formula; symmetry; functional; result; lab value
GdY2Mg3ZnGa2; #38; r2SCAN; "shortest Mg–Zn bond length 2.81 Å; shortest Mg–Ga bond length 2.82 Å; shortest Y–Zn bond length 3.08 Å; shortest Gd–Zn bond length 3.10 Å"; -
Cs2RbAg3P2; #166; r2SCAN+rVV10; "mh (∥ ab) 1.9 m0; hole eff. mass (c direction) 1.1 m0"; -
Ti2FePdCu2Al2; #115; r2SCAN; resistivity–mean free path product along the worst axis 14.2 ×10⁻¹⁶ Ω m²; -
MnP2 (manganese diphosphide); #58; r2SCAN; "logarithmic derivative of the magnetic moment with respect to volume 3.97; modulus of hydrostatic compression 103 GPa"; -
FrP3O8; #147; r2SCAN with spin–orbit coupling; SOC-corrected r2SCAN band gap 5.72 eV; -
Tl3Pu3HfTe8; #166; r2SCAN+rVV10; theoretical band gap Eg 0.66 eV; -
La2RhSi; #38; r2SCAN; D(EF) 1.00 per eV per atom; -
LiCu2P2; #139; r2SCAN; avg. Im ε_inter for λ from 800 to 2500 nm 4.2; -
NbV2Si; #63; r2SCAN; resistivity–mean free path product along the worst axis 18.0 ×10⁻¹⁶ Ω m²; -
AgAuIn2O4; #187; r2SCAN; "ε″ (interband, 3 eV) 0.79; ε″ (interband, 5 eV) 4.5"; -
Li14Mn2Se9; P-3; r2SCAN; magnetic moment per atom 0.00 μ_B/atom; -
Zr4RhIr; #97; r2SCAN; "ε″ (interband, 3 eV) 14; ε″ (interband, 5 eV) 11"; -
RbKAs2P; #69; r2SCAN+rVV10; "average Bader volume per Rb atom 28.6 Å3; average Bader volume per K atom 23.7 Å3; average Bader volume per As atom 34.7 Å3; average Bader volume per P atom 36.2 Å3"; -
Mg17CuAl11; #8; r2SCAN; "Fermi-level DOS projected onto Cu 3d orbitals (per eV per Cu atom) 0.070; Fermi-level DOS projected onto Al 3p orbitals (per eV per Al atom) 0.30"; -
Ba2YScS5; #36; r2SCAN+rVV10; "bulk/shear modulus ratio 1.85; longitudinal acoustic velocity 4.77 km s⁻¹; transverse sound velocity 2.67 km s⁻¹; average acoustic velocity 2.98 km s⁻¹; ΘD 299 K; amorphous limit of the lattice thermal conductivity 0.64 W/m·K"; -
Co3Zn2Ge; #12; r2SCAN; "logarithmic derivative of the magnetic moment with respect to volume 3.79; modulus of hydrostatic compression 153 GPa"; -
ScCoRuSn; #216; r2SCAN; "3d-projected electron count per Sc site in the occupied bands 1.9; occupied Sc 3d band center relative to the Fermi level -2.60 eV; 3d-projected electron count per Co site in the occupied bands 7.9; occupied Co 3d band center relative to the Fermi level -2.17 eV; 4d-projected electron count per Ru site in the occupied bands 7.6; occupied Ru 4d band center relative to the Fermi level -2.51 eV"; -
TiRhZnAl; F-43m; r2SCAN; heat of formation -0.68 eV/atom; -
YPdPtIn; #164; r2SCAN; "R(450 nm) 42 %; R(550 nm) 45 %; R(633 nm) 55 %; R(650 nm) 57 %"; -
LaIr3Zn2; P6/mmm; r2SCAN; theoretical band-gap energy (incl. SOC) 0.00 eV; -
Sc4FeBi; #15; r2SCAN; elastic constant C46 -2.9 GPa; -
Ag4Au7Ga; #2; r2SCAN; "Drude plasma energy ħΩ_p 5.93 eV; square root of the mean-square Fermi velocity 10.0 ×10⁵ m/s; ρλ 14.5 ×10⁻¹⁶ Ω m²; smallest principal plasma frequency 4.91 eV; Drude plasma energy (maximum over directions) 6.66 eV; ρλ product along the best axis 12.0 ×10⁻¹⁶ Ω m²"; -
GdSb3O9; #11; r2SCAN; "5d-projected electron count per Gd site in the occupied bands 1.1; centroid of the occupied Gd 5d PDOS (E_VBM = 0) -3.34 eV; 4f-projected electron count per Gd site in the occupied bands 7.1; centroid of the occupied Gd 4f PDOS (E_VBM = 0) -2.95 eV; 5s-projected electron count per Sb site in the occupied bands 0.7; centroid of the occupied Sb 5s PDOS (E_VBM = 0) -8.43 eV"; -
CeCo9Ga4; #140; r2SCAN; "EFG tensor eigenvalue Vzz for Ga -4.97 ×10²¹ V/m²; EFG asymmetry parameter η at the Ga site 0.40; absolute value of eQV_zz/h at the gallium nucleus 20.6 MHz; highest Ga NQR frequency 10.5 MHz"; -
Ti8C2N; C2/m; r2SCAN; "ε″ (interband, 0.5 eV) 55; ε″ (interband, 0.75 eV) 38; ε″ (interband, 1 eV) 34; ε″ (interband, 1.25 eV) 24; ε″ (interband, 1.5 eV) 20; ε″ (interband, 2 eV) 19"; -
Mn6Ga2C; P4/mmm; r2SCAN; "resistivity–mean free path product along the worst axis 17.9 ×10⁻¹⁶ Ω m²; current spin polarization 55 %"; -
EuIr3Ge7; #167; r2SCAN; "shortest Ir–Ge bond length 2.51 Å; shortest Eu–Ir bond length 3.21 Å"; -
NbW3Mo8; Cmmm; r2SCAN; heat of formation -0.03 eV/atom; -
Sb2Se3 (antimony selenide); #12; r2SCAN+rVV10 shifted to the HSE06 gap; "real part of the refractive index at 589 nm with the electric field 16° off the a axis 4.21; refractive index at 589 nm at 22° to the c axis 5.27; nb(589 nm) 5.90"; Sb2Se3 (Pnma): refractive index 5.132 (at 633 nm, crystalline state, ellipsometry)
Na3Cr3USe8; #166; r2SCAN; "size of the spin moment per chromium atom with spin-orbit interaction included 3.08 μ_B; size of the spin moment per uranium atom with spin-orbit interaction included 1.67 μ_B; total spin magnetization with SOC 10.91 μB per formula unit"; -
Rb2Cu2ThS4; #12; r2SCAN; heat of formation -1.42 eV/atom; -
Ti2MnPtSb2; #160; r2SCAN; "5s-projected electron count per Sb site in the occupied bands 1.6; occupied Sb 5s band center relative to the Fermi level -10.42 eV; 5p-projected electron count per Sb site in the occupied bands 3.8; occupied Sb 5p band center relative to the Fermi level -3.83 eV"; -